Computed values

compound & case & method & remark & result \\
\hline
AlN(101̄0) with NH₂ on every surface Al and H on every surface N, one per atom & reaction N-H* + ZrCp(NMe2)3 → N-Zr(C5H5)(NMe2)2* + HNMe2 (first ligand exchange), 0.93 nm² surface cell & rev-vdW-DF2//r2SCAN+rVV10 & r2SCAN+rVV10 missed its lab check on barriers & E_a from the adsorbed state 1.05 eV; energy of the transition state above the separated reactants 0.27 eV; reverse activation energy from the adsorbed products 0.21 eV \\
hydroxylated low-quartz SiO₂(0001) with 9.7 geminal Si-OH per nm² & etch step (*O)2SiF2 + HF(g) → (*O)SiF3 + *OH (HF breaking the Si-O back bond), 1.44 nm² surface cell & HSE06-D3(BJ)//r2SCAN+rVV10 & r2SCAN+rVV10 missed its lab check on barriers; a higher saddle may lie on the way & E_a from the adsorbed state 1.58 eV; ΔE_TS (relative to the separated reactants) 0.95 eV; reverse barrier 0.98 eV \\
W (110), bare & reaction SiH(NMe2)3 → Si(NMe2)3* + H* (SiH(NMe2)3 = tris(dimethylamino)silane) at a full inhibitor layer of aniline (bound by aniline → C6H6N* + ½ H2; 2.0 per nm²), 1.48 nm² supercell & optB88-vdW//r2SCAN+rVV10 & not checked against measurements; its electronic state is in doubt & activation barrier relative to the adsorbed state 0.76 eV \\
β-Si3N4(0001) with 6.0 NH2 and 6.0 NH per nm² & etch step (*N)2(*NH)Ge(NH2) + HF(g) → (*N)2(*NH)GeF + NH3(g) (HF replacing NH2; Ge in place of the reacting Si atom), 1.50 nm² cell & HSE06-D3(BJ)//r2SCAN+rVV10 with a CCSD(T) cluster correction & r2SCAN+rVV10 missed its lab check on barriers; a higher saddle may lie on the way; the saddle covers only a later part of the step & E_a (from the adsorbed state) 1.08 eV; ΔE_TS vs. isolated reactants 0.45 eV \\
4H-SiC(0001), with one H on each top Si atom & reaction Si-H* + MoO2Cl2 → Si-MoO2Cl* + HCl, 0.98 nm² cell & r2SCAN+rVV10 & this method missed its lab check on barriers; a lower path may exist; on the hexagonally stacked one of this polytype's two terraces & activation barrier relative to the adsorbed state 2.64 eV; saddle-point energy relative to the isolated reactants 2.34 eV \\
bare bixbyite In2O3(111) & reaction HfCl4 → HfCl3* + Cl* (dissociative adsorption), 1.78 nm² surface cell & rev-vdW-DF2//r2SCAN+rVV10 & r2SCAN+rVV10 missed its lab check on barriers; a lower path may exist; other bonds change too & E_a (relative to the path's starting point) 0.32 eV; energy of the transition state above the separated reactants -2.06 eV; reverse barrier 0.21 eV \\
stepped Si(001)-(2×1) with rebonded SB steps, H-terminated except at the reaction site & reaction AsH2C(CH3)3(g) → AsHC(CH3)3* + H* (dissociative adsorption) at two neighbouring rebonded atoms at a step's foot (bare Si and bare Si), 4.73 nm² surface cell & rev-vdW-DF2//r2SCAN+rVV10 & r2SCAN+rVV10 missed its lab check on barriers; a lower path may exist & E_a from the adsorbed state 0.08 eV; energy of the transition state above the separated reactants -1.26 eV; reverse barrier 1.64 eV \\
amorphous MoO₃ with 4.1 OH/nm² (model of the native oxide on Mo) & reaction O-H* + Mo(NMe2)4 → O-Mo(NMe2)3* + HNMe2 (Mo(NMe2)4 = tetrakis(dimethylamido)molybdenum), 1.46 nm² supercell & r2SCAN+rVV10 & this method missed its lab check on barriers; a higher saddle may lie on the way; a structure isn't fully relaxed; an unconfirmed saddle; one patch of a glass that a learned potential made & activation barrier relative to the adsorbed state 1.02 eV; saddle-point energy relative to the isolated reactants -2.53 eV \\
bare tetragonal W2N(001), of the β-Mo2N type & reaction H2 → H* + H* (on the surface's metal atoms), 1.46 nm² supercell & optB88-vdW//r2SCAN+rVV10 & r2SCAN+rVV10 missed its lab check on barriers; its electronic state is in doubt; the adsorbed molecule has a nearly broken bond; the slab has a lower form & activation barrier relative to the adsorbed state 0.07 eV \\
otherwise hydrogen-covered silicon (001)-(2×1) surface & reaction Si2H6(g) → Si2H5* + H* (dissociative adsorption) at the two atoms of one dimer (bare Ge and bare Ge), 2.36 nm² surface cell & HSE06-D3(BJ)//r2SCAN+rVV10 & r2SCAN+rVV10 missed its lab check on barriers & E_a from the adsorbed state 0.45 eV; energy of the transition state above the separated reactants -0.14 eV; reverse barrier 1.91 eV; overall energy barrier (largest rise from any state to a later one) 0.45 eV \\
Si(001)-(2×1) with spectator H adatoms and a single Ga atom in the closest equivalent top-layer site without a direct bond to the reaction site & reaction SiH2Cl2(g) → SiH2Cl* + Cl* (dissociative adsorption) at the two atoms of one dimer (bare Si and bare Si), bare Ga (no H), cell area 2.36 nm² & HSE06-D3(BJ)//r2SCAN+rVV10 with a ωB97M-V cluster correction & r2SCAN+rVV10 missed its lab check on barriers & E_a from the adsorbed state 0.15 eV; energy of the transition state above the separated reactants -0.46 eV; reverse barrier 2.05 eV; overall energy barrier (largest rise from any state to a later one) 0.15 eV \\
H-covered Ge(111) & reaction SiH2Cl2(g) + H* → SiHCl2* + H2(g) (exchange with a surface group; the two bonds swap partners) at a surface Ge atom, 1.25 nm² cell & rev-vdW-DF2//r2SCAN+rVV10 & not checked against measurements & E_a from the adsorbed state 2.10 eV; energy of the transition state above the separated reactants 1.90 eV; reverse activation energy from the adsorbed products 2.37 eV; overall activation energy, largest rise from any state to a later one, with desorption included 2.10 eV \\
TiN(111), with a full layer of O in the places of the next N, and H on one O in three & reaction O-H* + Hf(NMe2)4 → O-Hf(NMe2)3* + HNMe2 (first ligand exchange), 0.93 nm² surface cell & r2SCAN+rVV10 & this method missed its lab check on barriers; no saddle was found & E_a (relative to the path's starting point) 0.00 eV \\
amorphous silicon oxycarbide with 9% C and no H (modelled as Si42C10O64) & reaction Si-C + NH3 → Si-NH2 + H-C of one molecule with one Si-C bond, mean over 3 typical bonds & rev-vdW-DF2 on r2SCAN+rVV10 geometries & barely checked against measurements; the glass is a bond-switching model; probably about 0.2 eV too low, to judge by coupled cluster on molecules; includes the molecule's move from another atom, where it may react more easily & activation energy relative to the molecule's lowest-energy state next to the bond 2.62 eV \\
amorphous TiO2 with 4.1 OH per nm² & reaction O-H* + MoO2Br2 → O-MoOBr2(OH)*, 1.46 nm² cell & r2SCAN+rVV10 & this method missed its lab check on barriers; a higher saddle may lie on the way; an unconfirmed saddle; one patch of a glass that a learned potential made & activation barrier relative to the adsorbed state 1.00 eV; saddle-point energy relative to the isolated reactants -0.40 eV \\
GaN(101̄0) with NH₂ on every surface Ga and H on every surface N, one per atom & reaction N-H* + SiMe3(NMe2) → N-SiMe3* + HNMe2 (first ligand exchange), 0.99 nm² surface cell & ωB97M-V//r2SCAN+rVV10 & r2SCAN+rVV10 missed its lab check on barriers & E_a from the adsorbed state 1.92 eV; energy of the transition state above the separated reactants 1.27 eV; reverse activation energy from the adsorbed products 2.02 eV; overall activation energy, largest rise from any state to a later one, with desorption included 1.92 eV \\
pristine amorphous HfO₂ surface & ligand transfer O* + TiF4 → O-TiF3* + F*, which hands F to a top Hf atom (originally bonded to 5 O), 1.19 nm² surface cell & r2SCAN+rVV10 & not checked against measurements; a higher saddle may lie on the way; a ligand has nearly transferred in the adsorbed state; one patch of a glass that a learned potential made & E_a from the adsorbed state 0.90 eV \\
OH-functionalized amorphous Ta₂O₅ (4.7 groups/nm²) & reaction O-H* + HfCl4 → O-HfCl3* + HCl (first ligand exchange), 1.27 nm² supercell & HSE06-D3(BJ)//r2SCAN+rVV10 & r2SCAN+rVV10 missed its lab check on barriers; one patch of a glass that a learned potential made & activation energy E_a measured from the adsorbed state 0.75 eV; ΔE_TS (vs. separated reactants) -1.56 eV; reverse activation energy relative to the adsorbed products 0.49 eV \\
bixbyite Y₂O₃(111) with a bridging hydroxyl coverage of 3.1 OH/nm² & reaction O-H* + MoO2Cl2 → O-MoO2Cl* + HCl (first ligand exchange), 1.94 nm² surface cell & RPBE//r2SCAN+rVV10 & r2SCAN+rVV10 missed its lab check on barriers; a higher saddle may lie on the way; a lower path may exist & E_a from the adsorbed state 1.39 eV; energy of the transition state above the separated reactants 0.06 eV; reverse activation energy from the adsorbed products 0.53 eV \\
bare Ru(0001) & reaction C6H17N2Si* + H2O → SiMe2(NMe2)2 + OH* at a full inhibitor layer of bis(dimethylamino)dimethylsilane (bound by SiMe2(NMe2)2 → SiC6H17N2* + ½ H2; 1.9 per nm²), 1.57 nm² cell & r2SCAN+rVV10 & this method missed its lab check on layers' densities and losses; the reference surface relaxed to a lower form & activation barrier relative to the adsorbed state 0.84 eV; saddle-point energy relative to the isolated reactants 0.38 eV; reaction energy from the separated reactants to the adsorbed products -0.20 eV; ΔE_r for non-interacting reactants going to non-interacting products 0.78 eV; E_des of the gaseous product 0.98 eV \\
H-terminated Si(001)-(2×1) with one subsurface P atom directly below the reaction site & reaction H* + H* → H2(g) (recombinative desorption) at the two atoms of one dimer (Si-H and Si-H), 2.36 nm² surface cell & HSE06-D3(BJ)//r2SCAN+rVV10 & r2SCAN+rVV10 missed its lab check on barriers; its electronic state is in doubt & E_a 2.38 eV; reverse activation energy from the adsorbed products 1.18 eV \\
amorphous SiOCN containing 11 atomic percent hydrogen (modeled as Si₄₀O₄₀N₁₈C₁₀H₁₄) & reaction Si-N + H2 → Si-H + H-N of one molecule with one Si-N bond, at the bond with the most stable TS found & PBE0-D3(BJ) on r2SCAN+rVV10 geometries & barely checked against measurements; the glass is a bond-switching model; probably about 0.2 eV too low, to judge by coupled cluster on molecules & activation energy relative to the molecule's lowest-energy state next to the bond 1.88 eV \\
a-Al₂O₃ slab with 7.2 surface OH per nm² & reaction O-H* + HfCl4 → O-HfCl3* + HCl, 1.11 nm² supercell & ωB97M-V//r2SCAN+rVV10 & r2SCAN+rVV10 missed its lab check on barriers; includes a surface proton's move; one patch of a glass that a learned potential made; other bonds change too; the saddle may be that of another motion; the slab has a lower form & activation barrier relative to the adsorbed state 0.92 eV \\
clean Ge(001)-2×1 & reaction C (second layer) + Ge (top layer) → C (top layer) + Ge (second layer) (direct exchange between the top two layers; the two bonded atoms swap places directly, with no adatom or vacancy to help), 2.56 nm² cell & r2SCAN+rVV10 & not checked against measurements & E_a 1.92 eV; reverse barrier 2.11 eV \\
(0001) surface of rhenium carrying 3.8 F per nm² on the terrace & etch step *ReF2 + *F → ReF3(g) (the Re is an adatom, and takes F from the terrace), 1.05 nm² surface cell & RPBE//r2SCAN+rVV10 & not checked against measurements & E_a 0.40 eV \\